Computed values

According to r2SCAN, Sc4SbTe2S2 [C2/m] has a density of 4.694 g cm⁻³, an average distance from each atom to its closest neighbor of 2.726 Å, a lattice parameter a of 13.18 Å, a length of lattice vector b of 3.878 Å, a lattice constant c of 9.710 Å and a β (conventional cell) of 117.7 degrees.
At the HSE06 level, ordered Cd0.25Zn0.75Se0.125S0.625Te0.25 [Cm] shows a density of 4.842 g cm⁻³, an average distance from each atom to its closest neighbor of 2.435 Å, a lattice parameter a of 14.05 Å, a length of lattice vector b of 8.173 Å, a lattice constant c of 8.119 Å and a β (conventional cell) of 125.2 degrees.
At the PBEsol level, Ir8RuFe2 [C2/m] (remark: not the ground state) shows a density of 19.59 g cm⁻³, an average distance from each atom to its closest neighbor of 2.647 Å, a lattice parameter a of 8.437 Å, a length of lattice vector b of 3.779 Å, a lattice constant c of 9.649 Å and a β (conventional cell) of 105.3 degrees.
According to r2SCAN, ordered Ir2Si0.25Ge0.75 [Pm] has a density of 17.56 g cm⁻³, an average distance from each atom to its closest neighbor of 2.470 Å, a lattice parameter a of 5.365 Å, a length of lattice vector b of 4.044 Å, a lattice constant c of 7.773 Å and a β (conventional cell) of 90.07 degrees.